DFT results

compound & space group & method & compression modulus [GPa] \\
\hline
LiSrAl$_{3}$P$_{4}$ (lithium strontium aluminum phosphide) & P$\bar{4}$3m & PET-OMat-S (machine-learned potential) & 58 \\
Mg4AsBr3Cl2 & P-62m & r2SCAN meta-GGA & 34 \\